DFT results

ωB97M-V//r2SCAN+rVV10 gives the reaction Si-H* + HfCp(NMe2)3 → Si-Hf(C5H5)(NMe2)2* + HNMe2 (HfCp(NMe2)3 = (cyclopentadienyl)tris(dimethylamido)hafnium) on β-Si3N4(0001) with 6.0 Si-H and 6.0 NH per nm² (1.50 nm² cell) (remark: r2SCAN+rVV10 missed its lab check on barriers; a lower path may exist) an Ea from the adsorbed state of 2.00 eV and a transition-state level, with the zero of energy at the separated reactants of 1.09 eV.